Calculated properties

compound, system, theory, remark, shortest bond length Ni-Si [Å], longest bond length Ni-Si [Å], bond length Ni-In (to the adsorbate) [Å]
"bare NiSi(010), in the setting Pnma, whose b is the shortest axis", "surface Ni atom (bonded to 4 Si, and to In of the adsorbate; level with the adsorbate-free surface's top heavy atom) beside reacted InCl3 (split into In (on Ni) and 3 × Cl (on Si)), coverage 0.89 per nm²", r²SCAN+rVV10, "the thin slab distorts; the surface is metastable, as it has a lower form; other products may be lower", 2.21, 2.36, 2.56